* amorphous Nb2O5 network, reaction Nb-O + H2S → Nb-SH + H-O of one molecule with one Nb-O bond, product state at one 3.39 Å bond chosen for a low-energy transition state, attacked Nb bonded to 5 O, leaving O bonded to 2 Nb at 113° and 134° to that bond: r²SCAN+rVV10 (remark: a learned potential made the glass; other bonds change too; the attacked bond doesn't fully break) r(Nb_attacked–O_leaving) 3.37 Å, distance of the molecule's sulfur atom from the attacked niobium atom 2.75 Å, distance between the S of the molecule and the transferred H 2.64 Å, r(leaving O···transferred H) 0.99 Å